{"compound": "In3NAsSb", "space_group": "Imm2, #44", "system": "Al_In (site 1 of 3), 1/15 substitution", "method": "r2SCAN", "substitution energy E_sub [eV]": -0.96}
{"compound": "RhSbS3", "system": "Ni_Rh in a sheet, 1/8 substitution", "method": "optB86b-vdW", "remark": "doubtful: it includes the strain energy of another functional's geometry", "substitution energy E_sub [eV]": 0.61}
{"compound": "Ca2RhPdSn4", "space_group": "Amm2, #38", "system": "Ag_Rh, 1/4 substitution", "method": "AM05", "remark": "doubtful: it includes the strain energy of another functional's geometry", "substitution energy E_sub [eV]": 1.07}
{"compound": "Sn3GeSSe7", "space_group": "P3m1, #156", "system": "Te_Se (site 7 of 7), 1/28 substitution", "method": "HSE06+D3(BJ)", "remark": "doubtful: it includes the strain energy of another functional's geometry", "substitution energy E_sub [eV]": 0.72}
{"compound": "B5N4As", "space_group": "Imm2, #44", "system": "Al_B (next to 3 N), 1/25 substitution", "method": "r2SCAN", "remark": "doubtful: the cell isn't fully relaxed", "substitution energy E_sub [eV]": 1.07}
{"compound": "Ni3ZnSi2", "space_group": "P6/mmm", "system": "Co substituting for Ni, 1 in 18", "method": "SevenNet-0 (machine-learned potential)", "substitution energy E_sub [eV]": -0.02}
{"compound": "Y3Pd2", "space_group": "R-3, #148", "system": "Sc_Y (10-fold site), 1/18 substitution", "method": "HSE06", "substitution energy E_sub [eV]": 0.06}
{"compound": "K2Pb2AsSb", "space_group": "P3m1, #156", "system": "Ge_Sb, 1/4 substitution", "method": "optB88-vdW", "substitution energy E_sub [eV]": 0.96}